AgBC4PN3 (R3m, no. 160), +2.4% strain along [11-20], no Poisson relaxation; PBE0-1/3; calculated E_gap: 6.47 eV
La3AuN3 (P4/mmm, no. 123), +0.75% strain applied along the [100] axis; SOGGA; calculated E_gap: 0.00 eV
MgNbCu2 (Fm-3m); HISS; calculated E_gap: 0.00 eV
MgZr2Pt9 (P4/mmm, no. 123); HISS; calculated E_gap: 0.00 eV
C4H12F4O2Se2Sn2 (P-1, no. 2), at 8 gigapascals; B1WC; calculated E_gap: 4.45 eV
NaCuCdS2 (P3m1), at 6 GPa; DSH; calculated E_gap: 2.22 eV
Ba2SnZr3O9 (P4/mmm, no. 123); PBE0@PBE; calculated E_gap: 5.03 eV
CsSbTe2 (R3m, no. 160); PBE0; calculated E_gap: 1.74 eV
SiTe2 (I4/mcm); HSE06+D3; calculated E_gap: 0.97 eV
CrNi2Ga (Pm-3m); PBEsol+DMFT (remark: not the ground state); calculated E_gap: 0.00 eV
SrAu2F12 (P-4m2); HSE06+D3; calculated E_gap: 4.00 eV
V2MoTiN4 (P-6m2, no. 187), at the lattice parameters of V2MoCrN4; HSE06; calculated E_gap: 0.00 eV
Mo2V2STe7 (P3m1); PBEsol+DMFT; calculated E_gap: 0.00 eV
Fe3GeO4 (I-42m, no. 121), at 6 gigapascals; OFR2 (remark: not the ground state); calculated E_gap: 0.00 eV
Ba3SrCu4O8 (Cm, no. 8), +1% (010) biaxial strain; sX-LDA; calculated E_gap: 0.00 eV
perovskite yttrium orthoscandate, +1.5% strain applied along the [100] axis; LDA; calculated E_gap: 4.34 eV [experiment: YScO3 (amorphous): band gap = 6.0 eV (film)]
C7H6ClNO4S (P-1, no. 2), -1.5% strain along [001], no Poisson relaxation; rVV10; calculated E_gap: 2.47 eV
Si6H14O5 (C2, no. 5), at 3 gigapascals; HSE06+D3; calculated E_gap: 4.57 eV
TaAg (Cmme); r2SCAN+rVV10; calculated E_gap: 0.00 eV
Pt2Te3 (R-3m); HSEsol; calculated E_gap: 0.00 eV
B2 TiRu, -0.5% strain applied along the [111] axis; PBEsol; calculated E_gap: 0.00 eV [experiment: unstrained TiRu (B2, Pm-3m): band gap = 0 eV (a metal, no gap)]
SrPbHf2O6 (Pmma, no. 51), Pmma site ordering, fraction of unlike pairs = 67%; WC; calculated E_gap: 3.34 eV
Tl2BaPtO4 (I-4m2, no. 119), at the lattice parameters of K2BaPtO4; optB88-vdW (remark: doubtful: a missing or small moment may come from starting with too little spin, or none); calculated E_gap: 0.00 eV
IrSbTe (Pmn21, no. 31), at the lattice parameters of IrAsTe; HSE06; calculated E_gap: 0.75 eV
stannite-type Cu2CdSnTe4; rev-vdW-DF2; calculated E_gap: 0.00 eV
Hg2Zn4S3Se3 (P3m1, no. 156); r2SCANh; calculated E_gap: 1.49 eV
Nb8Mn (I4/mmm); HISS; calculated E_gap: 0.00 eV
FeWO4Cl (Pmmn), spins parallel; LDA; calculated E_gap: 0.00 eV
SrLa3Mg4 (P4/mmm, no. 123); HSE06; calculated E_gap: 0.00 eV
SnBiS (C2/m, no. 12); HSE06; calculated E_gap: 0.00 eV
Nb3MoAl2C2 (P3m1, no. 156); HSE12s; calculated E_gap: 0.00 eV
MgCa2ZnO4 (Pmm2, no. 25); HSE06+D3(BJ); calculated E_gap: 3.03 eV